Computed values

α-Al2O3 (R-3c, No. 167), Sc_Al, charge state 0, defect concentration 1×10²⁰ cm⁻³, orientational average / PBEsol (partly with r2SCAN force constants) + T-matrix and Boltzmann transport (remark: the same calculation in r2SCAN missed its lab check) / lattice thermal conductivity at 200 K: 56.9 W/(m K) / lattice thermal conductivity at 400 K: 22.9 W/(m K) / lattice thermal conductivity at 600 K: 15.0 W/(m K)
the gas-phase dissociative ionization e⁻ + GaCl2(SMe) → GaCl2 + SMe⁺ + 2 e⁻ / B2GP-PLYP-D3(BJ)//ωB97X-D3(BJ) (remark: not checked against measurements) / thermochemical threshold energy at 0 K: 12.41 eV
[In(C5H10NO2S)(H2O)4]²⁺ dissolved in water, pentagonal bipyramidal, singlet, ligand bound by 1 amine N, 1 carboxyl O and 1 thioether S; ligand, in any protonation state: L-methioninate / B3LYP-D4/C-PCM with no outer waters / O-H bond length of the most positive H: 0.973 Å / zero-point energy: 673.0 kJ/mol / coordination number of In: 7
cubic AlAs, Sb_Al, defect charge +2, carrier-phonon scattering not included / HSE06 (partly with r2SCAN force constants) + T-matrix and Boltzmann transport (remark: the same calculation in r2SCAN missed its lab check on dopants that give free carriers; the defect's scattering is probably a little low; from a small supercell, whose images affect the defect strongly) / lattice thermal conductivity at 300 K (1e17 defects/cm³): 99.7 W/(m K) / lattice thermal conductivity at 300 K (1e18 defects/cm³): 96.6 W/(m K) / lattice thermal conductivity at 300 K (1e19 defects/cm³): 76.8 W/(m K) / lattice thermal conductivity at 300 K (1e20 defects/cm³): 36.0 W/(m K) / lattice thermal conductivity at 300 K (1e21 defects/cm³): 12.7 W/(m K)
an adlayer of MeCp on Ru(0001), 1.02 nm² cell / rev-vdW-DF2 / work function (3.9 per nm²): 3.45 eV / mean Bader charge per adsorbate (3.9 per nm²): -0.48 e
diamond cubic Si, N_i-O_i complex, charge +1, Cs symmetry, local vibrational mode: the 3rd highest of 6 / PBEsol at r2SCAN's lattice / harmonic wavenumber (64-site cell, one k-point): 701 cm-1
Al(110) + 8.9 I/nm² (adsorbed on the bare surface), removal of one surface atom as AlI3(g), 0.90 nm² surface cell / rev-vdW-DF2//r2SCAN+rVV10 (remark: not checked against measurements; a rebuilt layer, which a real surface needn't reach; an upper bound) / removal energy (at the easiest site found, with any ligands taken from the surface): 1.14 eV
amorphous In-Ga-Zn oxide (In:Ga:Zn = 1:1:2), O atom (bonded to 1 In and 3 Zn at 2.02 to 2.17 Å), defect-free, quenched sample 2 / HSE06 on r2SCAN geometries (remark: such values missed their lab check; a learned potential made the glass) / quadrupole coupling C_Q of ¹⁷O: 1.76 MHz
the gas-phase oxidative addition IrH(CO)3 + NH3 → IrH2(NH2)(CO)3 / CCSD(T)//ωB97X-D3(BJ) (remark: the same calculation in ωB97M-V missed its lab check on activation energies; its basis overbinds saddles with such heavy atoms, so the barrier is probably too low) / activation enthalpy at 298 K (from separated reactants, singlet path): 122.3 kJ/mol
AlN (P6_3mc, No. 186), ordered alloy with Y on 1 of 8 Al sites, wurtzite-type, uncharged Al7YN8 cell in space group P3m1, [0001] tensile loading with all other stresses relaxed to zero / r2SCAN meta-GGA / strain energy (at 13.8% tensile strain): 169.1 meV/atom / strain energy (at 15% tensile strain): 148.1 meV/atom
OH-covered monoclinic HfO2(-111) (2.3 terminal OH nm⁻², 2.3 bridging OH nm⁻²), band of the bend of OH bonded to Hf (one mode per cell) at the reacting site before the step O-H* + HfBr4 → O-HfBr3* + HBr, cell area 1.3 nm² / rev-vdW-DF2 (remark: not checked against measurements) / infrared intensity (per cell, field normal to the surface): 24 km/mol
β-N4Si3, Fe_Si, +1 charge state, S = 5/2, symmetry close to Cs / r2SCAN on HSE06 geometries (remark: a state with opposed spins is lower; not HSE06's ground state) / net spin on all the Fe atoms: 3.54 electrons / net spin on all the N atoms: 1.33 electrons / net spin on all the Si atoms: 0.12 electrons
hydroxylated (-111) surface of monoclinic ZrO2, with 4.5 bridging OH groups per nm², reaction O-H* + MoO2Cl2 → O-MoO2Cl* + HCl at a full inhibitor layer of butanal (bound by butanal + H* → C4H9O*; 3.0 per nm²), less one molecule per cell,, 10 Pa gas pressure, 1.33 nm² cell / transition-state theory on optB88-vdW//r2SCAN+rVV10 (remark: not checked against measurements; from a constrained structure, not a true saddle; other bonds change too; the products lie above the transition state; with estimated vibrations) / log10 of the net rate per site in s⁻¹, ignoring competing reactions (250 °C): 3.9 / log10 of the net rate per site in s⁻¹, ignoring competing reactions (400 °C): 4.2 / log10 of the net rate per site in s⁻¹, ignoring competing reactions (550 °C): 4.1
amorphous InGaZnO4, O atom (bonded to 2 Ga and 1 Zn; 2.51 Å from the defect) at an O vacancy holding two H (charge 0; as two H on metals; the missing O was bonded to 3 In and 1 Ga; nearest metals Ga at 1.7 Å, In at 2.1 Å, In at 2.3 Å, In at 2.6 Å and Zn at 3.4 Å) / r2SCAN meta-GGA (remark: not checked against measurements; a learned potential made the glass; with the core hole its sign may differ) / initial-state O 1s binding-energy shift (relative to its element's mean in the defect-free film): 0.29 eV / initial-state O 1s binding-energy shift (relative to the same atom without the defect): -0.22 eV
Ti(CH3CH(CH3)O)3(CH3C(CH3)O) adsorbed on Si-terminated C49-TiSi2(021) (axes a < c < b) / optB88-vdW//rev-vdW-DF2 (remark: the same calculation in rev-vdW-DF2 missed its lab check) / formation energy (against Ti(s), CH4(g), H2O(g) and H2(g)): 1.81 eV
W–O bond cleavage in WO2(OH)-OWO2OH (a cluster model of WO3) by OH⁻ in aqueous solution, 4 additional explicit water molecules, 1 M etchant, hydrolysis / PBE0-D3(BJ)/SMD//B3LYP-D4 (remark: this method missed its lab check; the change with temperature is unreliable; the metal has fewer neighbors than in many solids, so may react far more easily than its film; the metal may hold too few waters; ωB97M-V's barriers on metals are below measured ones; forms with a further bridge, which can be much lower, were left out) / log10 of the Eyring rate per bond in s⁻¹ (80 °C, 1 mol/L of etchant): 7.7
gaseous Rh(dmae)⁺, cation of: (2-dimethylaminoethoxo)rhodium / ωB97M-V//ωB97X-D3(BJ) / ground-state spin multiplicity: 2
amorphous In-Ga-Zn oxide (In:Ga:Zn = 5:1:6), O atom (neighbours Zn at 1.91 Å (which has 4 O), In at 2.06 Å (5 O), In at 2.20 Å (6 O), Zn at 2.26 Å (5 O)), defect-free, quenched sample 2, 1 eV broadening, energy scale calibrated to ZnO's measured peak / LAK with a full core hole on r2SCAN geometries (remark: not checked against measurements; a learned potential made the glass) / peak cross-section of the O K-edge absorption (1st of 3 peaks): 0.81 Mb / peak cross-section of the O K-edge absorption (2nd of 3 peaks): 0.70 Mb / peak cross-section of the O K-edge absorption (3rd of 3 peaks): 0.62 Mb
hexagonal Re (P6_3/mmc, No. 194), Si on Re's site at the I2 stacking fault on (0001) / r2SCAN meta-GGA (remark: this method missed its lab check; the reference site may not be converged) / change in the fault energy per 1% of sites (estimated for a dilute random solution): 24.1 mJ/m²
gas-phase reaction CH3CH(CH3)NCHCHNH → CH3CHCH3 + NHCHCHN / ωB97M(2)//PBE0-D3(BJ) (remark: not checked against measurements) / reaction enthalpy at 298 K: 331.6 kJ/mol
the product complex of the gas-phase ligand exchange MoCl4 + AlH(CH3)2 → MoHCl3 + Al(CH3)2Cl, triplet / r2SCAN-D4//ωB97X-D3(BJ) (remark: not checked against measurements) / enthalpy at 298 K relative to the separated reactants: -138.2 kJ/mol
monoclinic Al7GaN8 (Cm, No. 8), B_i, ordered phase of the alloy / DD-RSH-CAM (remark: a lower state may be missing; a charge may not be stable; this method missed its lab check) / lowest stable charge: -2 e
alpha-quartz O2Si, As_Si-V_O complex, overall spin moment 0 μB when the defect charge is +1, 1 μB when it is 0, metastable arrangement when it is 0 / r2SCAN meta-GGA (remark: this method missed its lab check) / transition level above valence band (+1/0): 4.18 eV / transition level below conduction band (+1/0): 2.42 eV
electron-induced cleavage of a free VO(NH2)2 molecule into neutral VO(NH2), the NH2⁺ fragment ion and 2 outgoing electrons / B2GP-PLYP-D3(BJ)//ωB97X-D3(BJ) (remark: not checked against measurements) / thermochemical threshold energy at 0 K: 15.35 eV
gas-phase dissociation AsCl2(NEtMe)⁻ → AsCl(NEtMe)⁻ + Cl / ωB97M-V//ωB97X-D3(BJ) (remark: not checked against measurements) / dissociation energy at 0 K: 3.22 eV
clean Cu(111), one impact of a neutral 25 eV Ar atom, perpendicular impact on a slab at 0 K, lateral offsets of 0.71 and 1.90 Å from two uppermost Cu atoms, depth positive below the highest host atom and negative above / r2SCAN molecular dynamics (remark: one trajectory, not a mean) / kinetic energy of the projectile (at 1.2 fs): 25.02 eV / kinetic energy of the projectile (at 7.1 fs): 24.98 eV / kinetic energy of the projectile (at 13 fs): 24.75 eV / kinetic energy of the projectile (at 19 fs): 23.55 eV / kinetic energy of the projectile (at 25.4 fs): 15.37 eV / kinetic energy of the projectile (at 28.6 fs): 7.57 eV
reaction Ni(cyclo[CCHCHCHCH])(Cp)* → Ni(Cp)* + cyclo[CCHCHCHCH]* on Ni(111) / rev-vdW-DF2 (remark: this method missed its lab check; no saddle, and the path may rise further) / energy of the proposed path's top above the adsorbed reactant: 0.83 eV
Ta2O5 glass, reaction Ta-O + H2 → Ta-H + H-O of one molecule with one Ta-O bond, representative scissile bond of 2.05 Å, attacked Ta center 6-fold coordinated by O, departing O 3-fold by Ta, angled 108° and 124° from that bond / PBE0-D3(BJ) on r2SCAN+rVV10 geometries (remark: barely checked against measurements; a learned potential made the glass; probably about 0.2 eV too low, to judge by coupled cluster on molecules; the search is unsure in glasses with a metal; reducing the cations instead may be far more favourable; the attacked bond doesn't fully break; a higher saddle may lie on the way) / transition-state energy (relative to the free gas and the empty glass): 1.80 eV / activation barrier (from the molecule's lowest state beside the bond): 1.31 eV
an adlayer of NH2 on Si-terminated TaSi2(10-12), 1.53 nm² cell / optB88-vdW//rev-vdW-DF2 (remark: not checked against measurements; the surface itself rearranges; lies above a mixture of thinner and denser layers in rev-vdW-DF2) / mean formation energy per adsorbate (13.8 per nm², against NH3(g) and H2(g)): -0.44 eV
tetragonal (P4mm) BaTiO3(001) sandwiched between short-circuited Ir(001) electrodes, 17 cation planes thick, ending in BaO, fcc Ir strained to fit the film, abrupt single-domain model / r2SCAN+rVV10 (remark: not checked against measurements) / out-of-plane strain in the film's middle (relative to the bulk at the same in-plane lattice): 0.9 % / mean out-of-plane polar cation-anion offset in the bulk: 0.14 Å
reaction TiBr4* + SiCl3* → TiBr3* + SiBrCl3* on Si-terminated TiSi(210) (axes b < c < a) / rev-vdW-DF2 (remark: close to its periodic image, so may depend on the cell's size; a lower path, on which other bonds change too, may exist; the barrier may be too low, as DFT didn't follow the whole path) / Ti-Br distance in the transition state (breaking bond): 3.17 Å / Br-Si distance in the transition state (forming bond): 3.02 Å / magnitude of the transition state's imaginary frequency (rigid slab): 71 cm-1 / net Bader charge on the adsorbate in the transition state: -1.36 e / zero-point correction to the forward barrier: 0.01 eV
gas-phase dissociation GeH3Ph → GeH3 + Ph / ωB97M-V//ωB97X-D3(BJ) (remark: not checked against measurements) / bond dissociation energy at 0 K: 3.71 eV